DFT results

Formula; Theory; Remark; Inverse interfacial capacitance density in the static limit [m²/F]; Interface contribution to EOT (relaxed ions) [Å]
trigonal Mg(OH)2(0001) grown on fcc Pd(111); r2SCAN+rVV10; "an idealized interface; this method failed its lab check"; -3.9; -1.4